AgZr3 (P-6m2); GGA-PBEsol; E_form 0.0 eV per atom
Cd2Pb2P3Sb (C2); HSE; E_form 0.1 eV per atom
Ta4NbMoC3 (P3m1); GGA-PBEsol; E_form -0.6 eV per atom
NiPtCl6 (R-3); HSE; E_form -0.7 eV per atom